Ge2SiN4 [Pm], neutral V_N (site 6 of 8), 28 atoms per supercell
functional: r2SCAN+D3(BJ)
calculated widest DOS gap near the Fermi level E_F: 1.146 eV
calculated energy gap between occupied and unoccupied states: 0.000 eV

L12 Pt3Ni [Pm-3m]
functional: PBE
remark: not the ground state
magnetization M: 0.4 Bohr magnetons per atom